DFT results

- CrMg₃N₄ [C2/m, monoclinic]: HSE06 hybrid DFT mean Cr-site bond distance (CN = 4) 1.728 angstrom